Calculations on a free-standing 2D crystal of yttrium(III) bromide (R-3, #148) (thickness of 4 layers) with HSE06+D3(BJ) yield a calculated band gap E_g of 5.09 eV.